crystal & system & method & remark & calculated band gap Eg (counting any defect levels) [eV] \\
\hline
Yb-doped wurtzite GaN with Yb on 4.17% of cation sites & stress-free, one quasi-random Ga46Yb2N48 cell & HSE06 & this method missed its lab check; 4f levels left out & 3.23 \\